First-principles data

[DFT (PBEsol)] In6PAs5 (P3m1): frequency of the lowest Γ-point optical mode (negative values denote imaginary frequencies) = 26.16 1/cm
[GFN1-xTB (tight binding)] wurtzite gallium arsenide (P6_3mc), +2% biaxial strain in the (10-10) plane, other dimensions held: frequency of the lowest Γ-point optical mode (negative values denote imaginary frequencies) = 50.39 1/cm
[PET-MAD-S 1.6 (machine-learned potential)] Al7P6As (Cm): frequency of the lowest Γ-point optical mode (negative values denote imaginary frequencies) = 91.94 1/cm
[revPBE] cubic lanthanum trihydride, -0.5% uniaxial strain along [110]: frequency of the lowest Γ-point optical mode (negative values denote imaginary frequencies) = 274.0 1/cm
[DFT (PBE)] CdPbF4 (R-3m): frequency of the lowest Γ-point optical mode (negative values denote imaginary frequencies) = 58.16 1/cm, average ε∞ = 3.142, polarization-averaged long-wavelength refractive index = 1.773, optical birefringence (extraordinary minus ordinary) = 0.025
[DFT (PBEsol)] NaKGeF6 (F-43m), -1% biaxial strain in the (001) plane: frequency of the lowest Γ-point optical mode (negative values denote imaginary frequencies) = -57.23 1/cm
[DFT (PBEsol)] niobium arsenide (NbAs) (I4_1md), +2% biaxial strain in the (001) plane: frequency of the lowest Γ-point optical mode (negative values denote imaginary frequencies) = 141.9 1/cm
[DFT (PBE)] AgNiIn2 (F-43m): frequency of the lowest Γ-point optical mode (negative values denote imaginary frequencies) = 52.77 1/cm
[DFT (PBEsol)] Mg2SO (P4/mmm), -0.5% biaxial strain in the (001) plane: frequency of the lowest Γ-point optical mode (negative values denote imaginary frequencies) = -202.1 1/cm, average ε∞ = 4.570
[PET-OMAD-S (machine-learned potential)] ordered In0.25Ga0.25Al0.5P (R3m), -1% biaxial strain in the (0001) plane: frequency of the lowest Γ-point optical mode (negative values denote imaginary frequencies) = 48.20 1/cm
[MACE-MPA-0 (machine-learned potential)] Au3PdSn4 (P-3m1): frequency of the lowest Γ-point optical mode (negative values denote imaginary frequencies) = 37.88 1/cm
[PET-OMat-S (machine-learned potential)] ordered Zn0.5Cd0.5Te (P-4m2), +2.4% biaxial strain in the (001) plane: frequency of the lowest Γ-point optical mode (negative values denote imaginary frequencies) = 43.92 1/cm
[DFT (PBEsol)] Hf2Rh (I4/mcm): frequency of the lowest Γ-point optical mode (negative values denote imaginary frequencies) = 72.53 1/cm
[Stillinger-Weber (force field)] zinc selenide (ZnSe) (P6_3mc), on the lattice of ZnS: frequency of the lowest Γ-point optical mode (negative values denote imaginary frequencies) = 117.7 1/cm
[DFT (PBEsol)] fluorite-type CuAl2 (Fm-3m), at 20 GPa: frequency of the lowest Γ-point optical mode (negative values denote imaginary frequencies) = 337.8 1/cm
[SevenNet-l3i5 (machine-learned potential)] Cu6AlGe (Pmm2): frequency of the lowest Γ-point optical mode (negative values denote imaginary frequencies) = 87.09 1/cm
[DFT (PBEsol)] WC-type tantalum carbide: frequency of the lowest Γ-point optical mode (negative values denote imaginary frequencies) = 507.6 1/cm
[MACE-MPA-0 (machine-learned potential)] ordered Si0.5Ge2.5P4 (Pm): frequency of the lowest Γ-point optical mode (negative values denote imaginary frequencies) = -110.2 1/cm
[PBE+D3(BJ)] PtTe2 (P-3m1): frequency of the lowest Γ-point optical mode (negative values denote imaginary frequencies) = 103.2 1/cm
[PET-OMAD-S (machine-learned potential)] ZnHg2S2Se (P3m1): frequency of the lowest Γ-point optical mode (negative values denote imaginary frequencies) = 21.91 1/cm
[DFT (PBE)] ordered Ge0.75Si0.25 (P-3m1), +1.6% uniaxial strain along [0001]: frequency of the lowest Γ-point optical mode (negative values denote imaginary frequencies) = 55.53 1/cm
[DFT (PBEsol)] LaTiAl4 (P6/mmm), +4.5% uniaxial strain along [11-20], other dimensions held: frequency of the lowest Γ-point optical mode (negative values denote imaginary frequencies) = 121.5 1/cm
[rigid-ion Morse (force field)] rutile germanium dioxide (P4_2/mnm), -3.6% uniaxial strain along [001]: frequency of the lowest Γ-point optical mode (negative values denote imaginary frequencies) = 234.7 1/cm
[DFT-LDA] indium monosulfide (InS) (C2/m): frequency of the lowest Γ-point optical mode (negative values denote imaginary frequencies) = 53.03 1/cm